At the harmonic transition-state theory on rev-vdW-DF2 level, CHC(ads) → C2(ads) + H(ads) on Mo(110) at an O precoverage of 14.3 nm⁻² (1.12 nm² cell) (remark: this method missed its lab check on clean surfaces' barriers; the surface itself rearranges; the layer rearranges into a higher form than its reference, and a lower one may exist; an adsorbed atom has sunk below the surface; the search may have missed a lower arrangement of the layer; no saddle, and the path may rise further) shows a common logarithm of the rate constant of the back reaction in s⁻¹ per site, at 300 °C and unit coverages of -3.1.
At the r2SCAN level, cation-codoped polar orthorhombic ZrO2 containing Ca (3.12% of cation sites) and Ta (6.25% of cation sites) (stress-free, one quasi-random Zr29Ta2CaO64 cell, single domain, axis 1 the long one and 3 along the polarization as counted from fluorite) (remark: not checked against measurements) shows a piezoelectric tensor component e33 of -1.45 C/m2, a piezoelectric tensor component e31 of -2.07 C/m2, a piezoelectric tensor component e32 of -1.87 C/m2, a piezoelectric tensor component e15 of -0.30 C/m2 and a piezoelectric tensor component e24 of 0.77 C/m2.
According to r2SCAN+rVV10, the reaction H2(g) + Cl* → H* + HCl(g) (exchange with a surface group; the two bonds swap partners) at a surface Si atom on chlorine-terminated Si(001)-2×1 surface, in-plane strain +1.5% (positive = tensile) (2.44 nm² cell) (remark: not checked against measurements) has a pre-reaction adsorption energy, negative when bound of -0.03 eV, an energy of reaction between isolated reactants and isolated products of 0.79 eV, a reaction energy from separated reactants to adsorbed products, before desorption of 0.65 eV and a desorption energy E_des (gaseous product) of 0.14 eV.
According to r2SCAN, Sb on Al's site in Al3Sc (space group Pm-3m) (remark: not checked against measurements) has an E_f − E_f,min for Sb sites, Al-rich limit bounded by zero native defect formation energy of 0.00 eV, an E_f − E_f,min for Sb sites, Sc-rich limit bounded by zero native defect formation energy of 0.00 eV and a formation energy relative to the most stable Sb site, at the midpoint of the chemical potential range of 0.00 eV.
According to PBEsol + a Boltzmann size-effect model, SnNb2C MAX phase (averaged over orientations, single crystal with fully diffuse surfaces) (remark: not checked against measurements; its bulk resistivity comes from a calculation that missed its lab check) has a square-wire resistivity at 295 K and 5 nm linewidth of 40.4 μΩ·cm, a square-wire resistivity at 295 K and 10 nm linewidth of 28.1 μΩ·cm, a square-wire resistivity at 295 K and 20 nm linewidth of 21.9 μΩ·cm and a square-wire resistivity at 295 K and 50 nm linewidth of 18.4 μΩ·cm.
According to PBEsol, Pd2LaSi2 (space group I4/mmm) (remark: not checked against measurements) has an electron-phonon interaction constant lambda of 0.421, a λ_tr (∥ a) of 0.516, a transport electron-phonon coupling constant λ_tr along c of 0.388 and a logarithmically averaged phonon energy ħω_log of 14.6 meV.
At the r2SCAN+rVV10 level, Sr-doped wurtzite ZnO with Sr on 4.17% of cation sites (stress-free, one quasi-random Zn46Sr2O48 cell, uniform polarization reversal through the layered hexagonal structure) shows a mean displacement of the anion sublattice relative to the cation sublattice of 1.245 Å and an effective anion charge averaged over the switching path of -2.00 e.
According to harmonic transition-state theory on optB88-vdW//rev-vdW-DF2, H loss from CHCHC* to give CHCC* and H* on the N-terminated (10-11) facet of epsilon-TaN (remark: the same calculation in rev-vdW-DF2 missed its lab check on barriers; a much lower path may exist) has a base-10 logarithm of the forward reaction rate constant in s⁻¹ at 200 °C of -1.8, a base-10 logarithm of the forward reaction rate constant in s⁻¹ at 300 °C of 1.0, a base-10 logarithm of the forward reaction rate constant in s⁻¹ at 400 °C of 2.9 and a common logarithm of the rate constant of the back reaction in s⁻¹ per site, at 300 °C and unit coverages of -4.9.
According to LAK on r2SCAN geometries, an In atom (bonded to 5 O at 2.06 to 2.26 Å) in InGaZnO4 in the amorphous phase (defect-free, quenched sample 8) (remark: such values missed their lab check, which had only other elements; a learned potential made the glass) has a quadrupole coupling constant C_Q of ¹¹⁵In of -222 MHz.
At the r2SCAN ΔSCF on r2SCAN+rVV10 geometries level, a surface Ge atom (bonded to 4 O and 2 F; 1.9 Å below the surface's top heavy atom; one of 6 alike) of fluorinated rutile-type GeO2(110) with 5.6 F/nm² in on-top sites and 5.6 F/nm² in bridge sites (remark: its lab check passed, but had no case like this; a 3p hole stands in for the 3d one) shows a Ge 3d5/2 CEBE (vs. vacuum, calibrated to one measured line) of 40.52 eV, a Ge 3d5/2 relative binding energy (substrate line set to zero) of 0.75 eV, an initial-state term of ΔE_B(Ge 3d5/2) relative to the substrate line of 0.45 eV and a ΔBE_final(Ge 3d5/2) vs. substrate peak of 0.30 eV.
According to PBEsol, TiP2 (space group Pnma) (r2SCAN structure, axes b < a < c) has a ρλ along the a axis at constant λ of 29.2 ×10⁻¹⁶ Ω m², a resistivity–mean free path product for transport along b, constant-λ approximation of 30.6 ×10⁻¹⁶ Ω m², a resistivity–mean free path product for transport along c, constant-λ approximation of 60.9 ×10⁻¹⁶ Ω m² and a resistivity scaling figure of merit ρλ (constant-λ approximation, from orientation-averaged σ) of 36.0 ×10⁻¹⁶ Ω m².
At the vdW-DF2 level, Sn(NMe2)4 adsorbed on bare Cu(111) (coverage 0.67 per nm², reacted: split into SnC6H18N3 (on Cu) and C2H6N (on Cu), 1 Sn-N bond opened) (remark: the same calculation in r2SCAN+rVV10 missed its lab check; other products may be lower) shows an adsorption energy of the reacted state relative to the gas-phase molecule (negative if exothermic) of -1.69 eV.